Computed values

At the r²SCAN level, a F–F defect pair (F_{O}–F_{O}) in hexagonal germanium oxide (charge 0, atom: F with 1 Ge at 1.77 Å, part of the defect) shows a F Bader charge q (ground state) of -0.74 e.

According to optB88-vdW//rev-vdW-DF2, MoO2(acac)2 adsorbed on Mo(110) precovered with 4.6 NH per nm² (1.75 nm² cell, acac: acetylacetonate) (remark: the same calculation in rev-vdW-DF2 missed its lab check on clean surfaces) has an Ead (negative = bound) of -5.50 eV.

At the r²SCAN level, hafnium replacing silicon at the Shockley partial of 90° character in cubic elemental silicon [Fd-3m] (Burgers vector 1/6⟨112⟩, line along ⟨110⟩, glide plane (111), core structure: glide set, with the single-period reconstruction, one defect per 15.4 Å of line) (remark: this method missed its lab check) shows a dislocation binding energy of the defect with charge 0, positive if attractive of 1.77 eV.

According to r²SCAN, a single C atom inserted into amorphous TiSi (in one cell, at the most stable site, with nearby atoms Ti 2.06, Ti 2.10, Ti 2.13, Ti 2.19, Ti 2.19, Ti 2.21 Å away) (remark: a most stable site has a host atom moved to another place, and a lower one may have been missed; a learned potential made the glass) has a frequency of the lowest of three localized C vibrations with the host held fixed of 517 cm-1, a rigid-host ν_vib(C) for the middle of the three modes of 545 cm-1 and a C vibrational frequency (frozen host, highest of three modes) of 590 cm-1.

According to TASK on r²SCAN geometries, MgZnO2, Pmc2₁ phase, with 12.5% of Mg replaced by Nb (2.6 × 10^21 cm^-3) (ordered alloy, periodic array of neutral dopants, at the undoped r2SCAN lattice, no spin-orbit coupling) (remark: not checked against measurements; one dopant per cell can't show mixed charge states) has a number of conduction electrons per impurity atom of 1.

According to transition-state theory on PBEsol with r²SCAN+rVV10's prefactor, a single Al adatom at an Cu-substituted A-type step of Al(111), with every second edge atom replaced by Cu (remark: the same calculation in r2SCAN+rVV10 missed its lab check on barriers; the added element's arrangement is assumed) has a k_terrace per path for hopping (T = 25 °C) of 1.3e+11 s⁻¹.

According to r²SCAN+rVV10, a surface Ti atom (bonded to 7 Si, and to O of the adsorbate; 0.1 Å below the adsorbate-free surface's top heavy atom) beside reacted W(CO)6 (split into C6O5W (on Si and Ti) and O (on Si and Ti)) on bare (001) surface of C54-TiSi2 (coverage 0.64 per nm²) (remark: the thin slab distorts; the surface is metastable, as it has a lower form; other products may be lower) has a smallest bonded Ti–Si distance of 2.52 Å, a largest bond length d(Ti–Si) of 2.81 Å and a surface–adsorbate Ti–O bond length of 2.14 Å.

According to r²SCAN with HSE06 band edges, Nb-site Sn (Sn_{Nb}) in B-niobia [C2/c] (remark: the host's gap is unsure; the carriers probably lie mostly on the host's atoms; this method missed its lab check) has a (+/-) level relative to the valence band maximum of 1.15 eV and a (+/-) level's depth below the conduction band minimum of 2.91 eV.

At the HSE06//r²SCAN+rVV10 level, hydroxylated α-Al2O3(1-102), with 4.1 terminal OH and 4.1 bridging OH per nm², after adsorbing 4.9 HF per nm² (1.22 nm² cell) (remark: the starting surface has a lower form) shows a valence-band maximum (VBM) of the upper half-slab on the absolute vacuum scale of -7.87 eV and a LUMO level of the upper half of the slab relative to vacuum of -1.03 eV.

At the RPBE//r²SCAN+rVV10 level, the reaction Cl(g) + H* → HCl(g) (abstraction by a radical) at a surface Si atom on Si(111) with hydrogen termination (1.15 nm² cell) (remark: not checked against measurements; other bonds change too; the surface has already gained unpaired spins) shows an adsorption energy E_ads of the reactant (negative = exothermic) of -1.19 eV.

According to r²SCAN+rVV10, a Br atom (bonded to H, and to Hf of the surface) of intact adsorbed HBr on fluorinated monoclinic HfO2(001), with 7.6 bridging F per nm² (coverage 0.95 per nm²) (remark: one of several forms of this termination; the surface is metastable, as it has a lower form; at best metastable, as a reacted form is lower) has a Br–H bond length of 1.43 Å, a Br–Hf(surf) bond length of 3.03 Å and a height h above the top non-H atom of the adsorbate-free slab of 1.6 Å.

According to HSE06 on r²SCAN geometries, an In atom (bonded to 5 O; 3.82 Å from the defect) at interstitial H (charge -1; as H on metal; nearest metals Zn at 1.7 Å, Zn at 1.8 Å, Zn at 1.9 Å, Zn at 2.4 Å and Ga at 3.1 Å) in amorphous InGaZnO_x (In/Ga/Zn molar ratio 1/3/6) (remark: such values missed their lab check, which had only other elements; a learned potential made the glass; usually not the lowest form at this charge; includes a lasting rearrangement of the glass) has an indium-115 quadrupolar coupling C_Q of -401 MHz.

According to r²SCAN, an O atom (bonded to 3 Ga; 2.76 Å from the defect) at an O vacancy holding one H (charge +1; as H on metal; the missing O was bonded to 3 Ga; nearest metals Ga at 1.7 Å, Ga at 2.1 Å, Ga at 2.3 Å, Ga at 3.3 Å and Ga at 3.3 Å) in amorphous-phase Ga2O3 (remark: such values missed their lab check; a learned potential made the glass) has a ¹⁷O C_Q of 5.44 MHz and an EFG tensor asymmetry of 0.27.

At the harmonic transition-state theory on r²SCAN+rVV10//rev-vdW-DF2 level, CH3CH2I* dissociation to CH3CHI* + H* on C2H5/Ru(0001) with 4.9 C2H5 species/nm² (1.02 nm² cell) (remark: the same calculation in rev-vdW-DF2 missed its lab check on clean surfaces' barriers; the layer has a lower arrangement that the search missed; the barrier may be too high, as the path starts above the reactants' lowest state; the layer rearranges into a higher form than its reference, and a lower one may exist; the search may have missed a lower arrangement of the layer; may be too fast, as any rise to the separated fragments isn't counted; a reactant or product has no intact minimum) shows a log10 of the forward rate constant in s⁻¹ at 200 °C of -2.1, a log10 of the forward rate constant in s⁻¹ at 300 °C of 0.4, a log10 of the forward rate constant in s⁻¹ at 400 °C of 2.2 and a log10 of the reactive sticking probability at 300 °C, assuming no blocking by the layer of -7.3.

According to HSE06 on r²SCAN geometries, a Zn atom (bonded to 4 O at 1.90 to 2.06 Å) (the higher in coupling of 2 such) in amorphous Ga-Zn oxide (Ga:Zn = 1:1) (defect-free, quenched sample 3) (remark: such values missed their lab check; a learned potential made the glass) has an electric quadrupole interaction constant C_Q(⁶⁷Zn) of 25.2 MHz.

According to HSE06, Zn-site P (P_{Zn}) in cubic ordered Mg0.125Zn0.875Se [F-43m] (an ordered alloy, on the 24g site with 4 Se neighbours at a mean 2.46 Å) has a full width at half maximum of the emission band at room temperature for hole capture at charge 0 of 0.53 eV.

According to PBEsol ΔSCF on r²SCAN+rVV10 geometries, a C atom (in CH3O; bonded to 3 H and O) of the adsorbed product of the step OH* + MeOH → OMe* + H2O on hydroxylated bixbyite In2O3(111), with 3.4 bridging OH per nm² (coverage 0.56 per nm²) (remark: not checked against measurements; the product may have lower forms) has a C 1s ΔBE vs. C bonded to 3 H and O in MeOH gas of -2.15 eV.

At the PBEsol ΔSCF on r²SCAN+rVV10 geometries level, a surface O atom (bonded to 2 Zr, and to Hf of the adsorbate; 0.7 Å below the adsorbate-free surface's top heavy atom; one of 2 alike) beside the adsorbed product of the step O-Hf(NMe2)3* + H2O → O-Hf(NMe2)2(OH)* + HNMe2 (earlier: Hf(NMe2)4 binds at O-H and loses NMe2 as HNMe2) on hydroxylated m-ZrO2(001) slab with 7.5 bridge-bonded OH per nm² of surface (coverage 0.93 per nm²) (remark: its lab check passed, but had no case like this; the product may have lower forms) shows an O 1s core ionization energy (relative to the vacuum level of the surface with no adsorbate, calibrated using one experimental peak) of 534.76 eV and an oxygen 1s core-electron binding energy shift (ΔCEBE) from the same level in the substrate of -0.37 eV.

According to rev-vdW-DF2, the elementary step CH2CCH* + O* → CHCCH* + OH* on Rh(100) (remark: not checked against measurements) has a reaction energy with each species adsorbed separately of 0.18 eV.

At the r²SCAN level, interstitial H at the coincidence interface of Al3Sc(111) with N-terminated wurtzite AlN(000-1) (one solute atom per 1.16 nm², matched at 4:13 surface cells, rotated by 13.9°, AlN strained by 3.2% and 3.2%) (remark: not checked against measurements; an idealized interface, with no sites tried inside the AlN; on the faces it's nearly two separate defects; the conductor would break within itself first; the fracture surfaces are metastable) shows a bulk-to-free-surface segregation energy of an interstitial solute, bulk Al3Sc to Al3Sc fracture surface (negative ⇒ segregation favoured) of -1.42 eV.

At the r²SCAN level, an As dangling bond (backed by two Ga) with O in place of the As near the interface of Al2O3 on As-terminated GaAs(001) (0.7 Å into the GaAs from interface 1, the upper As-terminated (001) face of GaAs against Al2O3) (remark: one site in one model; one charge is only metastable; the carrier is trapped on other atoms nearby; the same calculation in HSE06 missed its lab check) shows an Et − Ev (+1/0), GaAs of -0.26 eV.

According to HSE06, a Si vacancy with added H near the interface of HfO2/SiO2 on Si(001) (3.0 Å into the Si from interface 1, the upper (001) face of Si against SiO2) (remark: one site in one model; one charge is only metastable; this method missed its lab check) has an ε(-1/-2) − E_VBM, Si of 1.39 eV.

At the harmonic transition-state theory on r²SCAN+rVV10//rev-vdW-DF2 level, the reaction Rh(acac)3* → Rh(CH3C(O)CC(CH3)O)(acac)2* + H* on Al/Rh-terminated RhAl(110) (acac: acetylacetonate) (remark: the same calculation in rev-vdW-DF2 missed its lab check on barriers; the surface itself rearranges; close to its periodic image, so may depend on the cell's size; the barrier may be far too high, as the path may not begin at the reactant's lowest pose) shows a log10 of the reverse reaction rate per site in s⁻¹ at unit coverages and 300 °C of -13.7.

According to HISS, a vacant Si site near the interface of SiO2 on 4H-SiC(1-100) (1.0 Å into the 4H-SiC from interface 1, at a site bonded to 3 C + 1 O) (remark: one site in one model; the defect moves or rebonds away from this site; includes a wider rearrangement of the stack; not converged with the cell's size; the same calculation in HSE06 missed its lab check) has an effective correlation energy U_eff at charge state +2 of 0.67 eV.

At the rev-vdW-DF2 level, the band of the bend of OH bonded to Hf and Si (one mode per cell) at the reacting site before the step O-HfI3* + H2O → O-HfI2(OH)* + HI (earlier: HfI4 binds at O-H and loses I as HI) on α-cristobalite SiO2(101) with 4.9 single silanols per nm² (1.6 nm² cell) (remark: such values missed their lab check in r2SCAN+rVV10) shows a harmonic frequency of 1136 cm-1.

According to rev-vdW-DF2, subsurface interstitial F under the Co/Si-terminated CoSi2(110) surface (the most weakly bound atom of an adsorbed layer of 9.9 F atoms/nm² (8 per cell), with the others left on the surface, most stable site up to 2.15 Å deep) (remark: the layer reconstructs the surface, and other reconstructions may be lower) has a largest atomic displacement in the host lattice caused by all the cell's fluorine atoms together of 1.68 Å and a lattice distortion energy of the host per cell, induced by all F atoms together of 4.90 eV.

According to r²SCAN, polar orthorhombic HfO2 doped with 3.12% Sr (cation-site basis) with both compensating (1.56%) and uncompensated (1.56%) vacancies on the O sites (stress-free, one quasi-random Hf31SrO62 cell) (remark: not checked against measurements) has a lattice parameter a of 5.254 Å, a b-axis lattice constant of 5.031 Å and a lattice constant c of 5.076 Å.

At the PBEsol on r²SCAN+rVV10 geometries level, perovskite BaTiO3:Ce (1 Ce_Ti per 8 f.u.) (stress-free, space group R3m, pseudocubic axes a ≤ b ≤ c) (remark: this method missed its lab check) shows an ε∞ along a of 5.58, a high-frequency dielectric constant along b of 5.58 and a high-frequency relative permittivity parallel to the c axis of 5.58.

At the HSE06 level, O vacancy in amorphous In–Ga–O with a cation ratio In:Ga of 3:1 (mean over 7 sites with 3 In + 1 Ga around the O site) (remark: a learned potential made the glass; not checked against measurements) shows a smallest single-jump barrier for the vacancy to move, charge +2 of 0.43 eV.

At the HISS level, an Al–H defect pair (Al_{Zr}–H_{i}) in ordered Hf0.5Zr0.5O2 [Pc] (net spin 1 μB at charge -1 and 0 μB at charge -2, in a metastable form at charge -1) (remark: one charge is never the lowest (negative U); such values missed their lab check) shows a vertical PL energy, conduction band electron captured by the defect at q = -1 of 0.86 eV and a vertical absorption energy for exciting an electron from the defect at charge -2 to the conduction band of 5.53 eV.

According to r²SCAN, a Ga atom (bonded to 4 O; 3.21 Å from the defect) at interstitial H (charge -1; as a hydroxyl; nearest metals In at 2.4 Å, In at 2.7 Å, In at 2.7 Å, In at 3.0 Å and Ga at 3.2 Å) in amorphous InGaZnO_x (In/Ga/Zn molar ratio 3/1/1) (remark: not checked against measurements; a learned potential made the glass; the structure isn't a minimum in HSE06; it may ionize in a larger cell; metals trap two of the electrons, and in HSE06 such forms are almost never as stable as charge +1; without the cell's charged background, about 0.2 eV higher per unit of positive charge; with the core hole its sign may differ) has an initial-state gallium 1s core-electron binding energy minus its mean value in the film without defects of 0.12 eV and an initial-state Ga 1s core-level shift (CLS) from the same atom's binding energy in the pristine structure of 0.21 eV.

According to r²SCAN+rVV10//rev-vdW-DF2, the reaction IrCp(CO)2* → Ir(cyclo[CCHCHCHCH])(CO)2* + H* on Ir(100) (remark: this method puts whole depositions too far uphill; an adsorbate's ring lies on the surface, and has nearly left its metal) has a reaction energy with each species adsorbed separately of -0.71 eV.